TiAl2 (Cmmm)
functional: r²SCAN
reflectance (589 nm): 56.11 %
RI at 589 nm: 3.217
imaginary refractive index (589 nm): 3.396
RI at 193 nm: 1.488
imaginary refractive index (193 nm): 3.113

LaAgZn2 (Fm-3m)
functional: r²SCAN
reflectance (589 nm): 62.34 %
RI at 589 nm: 2.542
imaginary refractive index (589 nm): 3.802
RI at 193 nm: 1.325
imaginary refractive index (193 nm): 2.289

Ag2 Au1 Te2 (C2/m), +2.4% biaxial strain in the (010) plane, other dimensions held
functional: PBEsol
reflectance (589 nm): 50.39 %
RI at 589 nm: 2.872
imaginary refractive index (589 nm): 2.857
RI at 193 nm: 1.253
imaginary refractive index (193 nm): 1.720

FeGe2 (iron digermanide) (I4/mcm)
functional: r²SCAN
reflectance (589 nm): 54.26 %
RI at 589 nm: 3.897
imaginary refractive index (589 nm): 3.178
RI at 193 nm: 1.281
imaginary refractive index (193 nm): 3.020